DFT results

α-HgS, -1.5% biaxial strain in the (11-20) plane; DFT-LDA; energy relative to the unstrained structure 3.099 meV/atom; average in-plane stress (tensile positive) -1.571 GPa